First-principles data

* CMo2P (space group P63/mmc, no. 194): MACE-MPA-0 (machine-learned potential) lowest q = 0 optical phonon frequency ν_opt (minus sign if imaginary) 91.15 cm^-1
* Ti4O2PSe (space group P-6m2): MACE-MPA-0 (machine-learned potential) lowest q = 0 optical phonon frequency ν_opt (minus sign if imaginary) 99.23 cm^-1
* Mo2Ti (space group Cmme, no. 67): GGA-PBEsol lowest q = 0 optical phonon frequency ν_opt (minus sign if imaginary) 44.18 cm^-1
* Ge4HfTi (space group Amm2, no. 38), -1.2% biaxial strain in the (001) plane: r2SCAN meta-GGA lowest q = 0 optical phonon frequency ν_opt (minus sign if imaginary) 93.30 cm^-1
* AsCdISr (space group R-3m, no. 166), +2% biaxial strain in the (0001) plane: DFT-LDA lowest q = 0 optical phonon frequency ν_opt (minus sign if imaginary) 28.30 cm^-1
* Mn2Ta (space group I4/mmm, no. 139): HSE06 hybrid DFT lowest q = 0 optical phonon frequency ν_opt (minus sign if imaginary) 177.8 cm^-1
* CaSc2Se4 (space group I422, no. 97), on the lattice of CaAl2Se4: GGA-PBEsol lowest q = 0 optical phonon frequency ν_opt (minus sign if imaginary) 44.56 cm^-1
* AlCsH6LiRb (space group P3m1, no. 156): GGA-PBEsol lowest q = 0 optical phonon frequency ν_opt (minus sign if imaginary) 53.99 cm^-1, relative permittivity ε_r (electronic contribution, averaged over directions) 3.442, directionally averaged long-wavelength refractive index 1.855, signed birefringence (n_ε − n_ω) 0.020
* D022 InPd3, +2.25% uniaxial strain along [110]: r2SCAN meta-GGA lowest q = 0 optical phonon frequency ν_opt (minus sign if imaginary) 131.3 cm^-1
* Ni5Pt (space group P-6m2, no. 187), +1.5% biaxial strain in the (0001) plane, other dimensions held: r2SCAN meta-GGA (remark: doubtful: the run may have ended in a false, metastable or unconverged electronic or spin state) lowest q = 0 optical phonon frequency ν_opt (minus sign if imaginary) -337.2 cm^-1
* In5Zn (space group Cmmm, no. 65): GGA-PBEsol lowest q = 0 optical phonon frequency ν_opt (minus sign if imaginary) 18.05 cm^-1
* LiCu2Si (space group Fm-3m): HSE12s+SOC lowest q = 0 optical phonon frequency ν_opt (minus sign if imaginary) 129.6 cm^-1